First-principles data

Within LC-ωPBE-D3(BJ)/SMD//B3LYP-D4, the cleavage of the Si–N bond of the silicon nitride cluster model SiF3-NHSiH3 by NH3 in aqueous solution (3 further explicit waters, etchant at 1 mol/L, associative path) (remark: this method missed its lab check; ωB97M-V's Si-N barriers are far below those from measured etch rates) is found to have a ΔG‡ at 25 °C (maximum rise in G from the reactants or any prior minimum) of 53.3 kJ/mol and a log10 of the pseudo-first-order Eyring rate constant per bond in s⁻¹ at 25 °C and 1 mol/L etchant of 3.5.
Within ωB97M-V/SMD//B3LYP-D4, the Si–N bond-breaking reaction of Si(NH2)2F-NHSiH3 (a cluster representing silicon nitride) with HF and HCl in water (3 further explicit waters, etchant at 1 mol/L, its parts already together, associative path) (remark: this method missed its lab check; probably overstates the barrier, as another protonated group would leave first; ωB97M-V's Si-N barriers are far below those from measured etch rates) is found to have a ΔG‡ at 25 °C (maximum rise in G from the reactants or any prior minimum) of 31.7 kJ/mol and a log10 of the per-bond transition state theory rate in s⁻¹ at 25 °C with 1 M preformed etchant complex of 7.2.
Within ωB97M-V/C-PCM//B3LYP-D4, HF-promoted Si–N hydrolysis of the silicon nitride model cluster Si(NHSiH3)2F-NHSiH3 in water (3 further explicit waters, etchant at 1 mol/L, associative path) (remark: this method missed its lab check; ωB97M-V's Si-N barriers are far below those from measured etch rates) is found to have a largest free energy barrier at 25 °C measured from the reactants or any preceding on- or off-pathway minimum of 68.9 kJ/mol and a log10 of the pseudo-first-order Eyring rate constant per bond in s⁻¹ at 25 °C and 1 mol/L etchant of 0.7.
Within r²SCAN-D4/SMD//B3LYP-D4, the aqueous cleavage of the Si-O bond of SiF3-OSi(OH)3 (a cluster model of SiO2) by HCl (3 further explicit waters, etchant at 1 mol/L, its parts already together, associative path) (remark: this method missed its lab check) is found to have a ΔG‡ at 25 °C (maximum rise in G from the reactants or any prior minimum) of 74.9 kJ/mol and a log10 of the per-bond transition state theory rate in s⁻¹ at 25 °C with 1 M preformed etchant complex of -0.3.
the aqueous oxidation of the Si-Ge bond of SiH2(OH)-GeH3 (a cluster model of SiGe) by HO2⁻ (3 further explicit waters, etchant at 1 mol/L, multistep oxidation) was studied in LC-ωPBE-D3(BJ)/SMD//B3LYP-D4 (remark: this method missed its lab check; ωB97M-V's barriers for Ge and SiGe are far above those from measured etch rates), where its ΔG‡ at 25 °C (maximum rise in G from the reactants or any prior minimum) equals 52.6 kJ/mol and its log10 of the pseudo-first-order Eyring rate constant per bond in s⁻¹ at 25 °C and 1 mol/L etchant equals 3.6.
the aqueous cleavage of the Si-Si bond of SiH2-SiH2 in the ring SiH2(SiH2)4 (a cluster model of amorphous silicon) by F⁻ (3 further explicit waters, etchant at 1 mol/L, associative path) was studied in PBE0-D3(BJ)/SMD//B3LYP-D4 (remark: this method missed its lab check), where its ΔG‡ at 25 °C (maximum rise in G from the reactants or any prior minimum) equals 88.3 kJ/mol and its log10 of the pseudo-first-order Eyring rate constant per bond in s⁻¹ at 25 °C and 1 mol/L etchant equals -2.7.
Within ωB97M-V/C-PCM//B3LYP-D4, acid hydrolysis of the Si–N bond in the silicon nitride cluster model SiH(OH)2-NHSiH3 by H3O⁺ in aqueous solution (3 further explicit waters, etchant at 1 mol/L, associative path) (remark: this method missed its lab check; the vibrations don't confirm a saddle; ωB97M-V's Si-N barriers are far below those from measured etch rates) is found to have a ΔG‡ at 25 °C (maximum rise in G from the reactants or any prior minimum) of 30.9 kJ/mol and a log10 of the pseudo-first-order Eyring rate constant per bond in s⁻¹ at 25 °C and 1 mol/L etchant of 7.4.
Within LC-ωPBE-D3(BJ)/SMD//B3LYP-D4, the aqueous cleavage of the Si-Cl bond of Si(OH)3-Cl by HF2⁻ (3 further explicit waters, etchant at 1 mol/L, associative path) (remark: this method missed its lab check) is found to have a ΔG‡ at 25 °C (maximum rise in G from the reactants or any prior minimum) of 38.2 kJ/mol and a log10 of the pseudo-first-order Eyring rate constant per bond in s⁻¹ at 25 °C and 1 mol/L etchant of 6.1.